DFT results

We ran r2SCAN on NiPd2Pt (P4/mmm) and found that its worst-axis resistivity scaling figure of merit ρ0 × λ is 6.22 ×10⁻¹⁶ Ω m² and its current spin polarization is 11 %. When Ca(BF4)3 (P63/m) is calculated with r2SCAN, the average atomic basin volume of calcium from Bader analysis is 11.3 Å^3, the average atomic basin volume of boron from Bader analysis is 1.0 Å^3 and the average atomic basin volume of fluorine from Bader analysis is 14.7 Å^3.